With HSE06, we obtain for Al2 Pb1 S2 Se2 (Cccm, orthorhombic) a calculated electronic band gap of 3.02 eV.
With r2SCAN+U, we obtain for BaCuFeCmO$_5$ (P4mm, tetragonal) an electron density-of-states effective mass of 2.4 m_e, an effective density of states in the conduction band at room temperature of 9.6e+19 per cm³, a ΔE to next CB (same spin) of 1.78 eV, an effective mass of holes of 2.5 m_e, a density of states effective mass of holes of 3.5 m_e and a N$_V$ (300 K) of 1.7e+20 per cm³.
Calculations on SrFe2Al10 (Cmcm) with r2SCAN yield a mean Bader basin volume V$_{Bader}$ of Sr of 17.0 Å³, a mean Bader basin volume V$_{Bader}$ of Fe of 23.4 Å³ and a mean Bader basin volume V$_{Bader}$ of Al of 14.6 Å³.
Calculations on the 121Sb Mössbauer resonance in Li2 Rb1 S4 Sb1 (I$\bar{4}$2m, tetragonal) with r2SCAN+rVV10 yield an isomer shift (IS) at the Sb site relative to InSb of 2.72 mm/s, an e²qQ for Sb of 0.65 mm/s, an electric field gradient V$_{zz}$ at Sb of -1.48 ×10²¹ V/m² and a (V$_{xx}$ − V$_{yy}$)/V$_{zz}$ at the Sb site of 0.00.